r²SCAN gives the Ti-H pair (Ti on Mo's site and interstitial H) in Mo in Im-3m (108-site supercell) (remark: not checked against measurements; only an order of magnitude, with no vibrational entropy) a log₁₀ K_pair at 100 °C (dilute-limit equilibrium ratio of pair concentration to the product of isolated-solute concentrations, all per host atom) of 3.9 and a log₁₀ K_pair at 400 °C (dilute-limit equilibrium ratio of pair concentration to the product of isolated-solute concentrations, all per host atom) of 2.5.

RPBE on rescaled r2SCAN geometries gives the O–O complex, with each O sitting off-centre in its own Ir vacancy, in cubic Ir (iridium) in Fm-3m, cubic (supercell size: 108 sites) (remark: not checked against measurements; may include binding to the vacancy beside O; the two sharing one site, which wasn't tried, may be lower; the interaction reaches far, so further shells and periodic images may matter; only an order of magnitude, with no vibrational entropy) a log₁₀ K_pair at 100 °C (dilute-limit equilibrium ratio of pair concentration to the product of isolated-solute concentrations, all per host atom) of 10.1 and a log₁₀ K_pair at 400 °C (dilute-limit equilibrium ratio of pair concentration to the product of isolated-solute concentrations, all per host atom) of 5.6.

RPBE on rescaled r2SCAN geometries predicts that the Cl_Cu-N_i pair in cubic Cu (copper) in Fm-3m, cubic (supercell size: 108 sites) (remark: not checked against measurements; only an order of magnitude, with no vibrational entropy) has a log₁₀ K_pair at 100 °C (dilute-limit equilibrium ratio of pair concentration to the product of isolated-solute concentrations, all per host atom) of 4.4 and a log₁₀ K_pair at 400 °C (dilute-limit equilibrium ratio of pair concentration to the product of isolated-solute concentrations, all per host atom) of 2.9.

RPBE on rescaled r2SCAN geometries gives the H-O pair (interstitial H and interstitial O) in Al in Fm-3m (108-site supercell) (remark: not checked against measurements; takes r2SCAN's k-mesh correction, which is too large for this functional; only an order of magnitude, with no vibrational entropy) a log₁₀ K_pair at 100 °C (dilute-limit equilibrium ratio of pair concentration to the product of isolated-solute concentrations, all per host atom) of 2.1 and a log₁₀ K_pair at 400 °C (dilute-limit equilibrium ratio of pair concentration to the product of isolated-solute concentrations, all per host atom) of 1.6.

r²SCAN predicts that the Al_Rh-C_i pair in cubic Rh (metallic rhodium) in Fm-3m, cubic (supercell size: 108 sites) (remark: not checked against measurements; only an order of magnitude, with no vibrational entropy) has a log₁₀ K_pair at 100 °C (dilute-limit equilibrium ratio of pair concentration to the product of isolated-solute concentrations, all per host atom) of 2.6 and a log₁₀ K_pair at 400 °C (dilute-limit equilibrium ratio of pair concentration to the product of isolated-solute concentrations, all per host atom) of 2.0.

RPBE on rescaled r2SCAN geometries gives the Cu-In complex formed by replacing two Ag atoms with one Cu and one In in cubic Ag (metallic silver) in Fm-3m, cubic (supercell size: 108 sites) (remark: not checked against measurements; only an order of magnitude, with no vibrational entropy) a log₁₀ K_pair at 100 °C (dilute-limit equilibrium ratio of pair concentration to the product of isolated-solute concentrations, all per host atom) of 1.7 and a log₁₀ K_pair at 400 °C (dilute-limit equilibrium ratio of pair concentration to the product of isolated-solute concentrations, all per host atom) of 1.6.

PBEsol on rescaled r2SCAN geometries predicts that the C–C complex, with each C sitting off-centre in its own Ni vacancy, in cubic NiAl (nickel monoaluminide) in Pm-3m, cubic (CsCl structure, 108-atom host supercell) (remark: not checked against measurements; the lone C has another site of nearly the same energy; may include binding to the vacancy beside C; the two sharing one site, which wasn't tried, may be lower; only an order of magnitude, with no vibrational entropy) has a log₁₀ K_pair at 100 °C (dilute-limit equilibrium ratio of pair concentration to the product of isolated-solute concentrations, all per host atom) of 20.4 and a log₁₀ K_pair at 400 °C (dilute-limit equilibrium ratio of pair concentration to the product of isolated-solute concentrations, all per host atom) of 11.4.

r²SCAN gives the interstitial O-O pair in tetragonal CuAl2 (copper dialuminide) in I4/mcm, tetragonal (θ phase, 96-atom host supercell) (remark: not checked against measurements; only an order of magnitude, with no vibrational entropy) a log₁₀ K_pair at 100 °C (dilute-limit equilibrium ratio of pair concentration to the product of isolated-solute concentrations, all per host atom) of 5.6 and a log₁₀ K_pair at 400 °C (dilute-limit equilibrium ratio of pair concentration to the product of isolated-solute concentrations, all per host atom) of 3.3.